r2SCAN predicts that SrSi$_2$ (strontium disilicide) (space group P4$_1$32) has a lowest optical-branch frequency at the BZ center (negative for an imaginary mode) of 65.03 cm^-1.
PBEsol gives Ga$_4$PAs$_2$Sb (space group Pm) a lowest optical-branch frequency at the BZ center (negative for an imaginary mode) of 46.24 cm^-1.
SevenNet-0+D3(BJ) (machine-learned potential) gives GaAlAsSb (space group P3m1) a lowest optical-branch frequency at the BZ center (negative for an imaginary mode) of 25.88 cm^-1.
LDA predicts that 1T-nickel ditelluride (-3% [0001] uniaxial strain, lateral dimensions fixed) has a lowest optical-branch frequency at the BZ center (negative for an imaginary mode) of 91.63 cm^-1.
LDA predicts that Cs$_2$CdSe$_2$O$_6$ (space group R$\bar{3}$m) has a lowest optical-branch frequency at the BZ center (negative for an imaginary mode) of 69.42 cm^-1, an ε$_∞$ (isotropic average) of 3.549, a direction-averaged n(0) of 1.884 and an optical anisotropy Δn (n$_e$ − n$_o$) of -0.151.
PBE predicts that TiO$_2$ (titanium(IV) oxide) (space group P6$_2$22) (biaxial ε$_∥$ = +1%, (10$\bar{1}$0) plane) has a lowest optical-branch frequency at the BZ center (negative for an imaginary mode) of 38.87 cm^-1, an ε$_∞$ (isotropic average) of 3.664 and a direction-averaged n(0) of 1.914. In the lab, unstrained TiO2 (anatase, I41/amd) shows a refractive index of 2.55 (in air). In the lab, unstrained TiO2 (rutile, P42/mnm) shows an electronic permittivity of 7.33 (low temperature).
GFN1-xTB (tight binding) gives wurtzite gallium mononitride (space group P6$_3$mc) a lowest optical-branch frequency at the BZ center (negative for an imaginary mode) of 97.22 cm^-1.
PET-OMAD-S+D3(BJ) (machine-learned potential) gives Al2NP (space group P3m1) (at 15 GPa) a lowest optical-branch frequency at the BZ center (negative for an imaginary mode) of -65.07 cm^-1.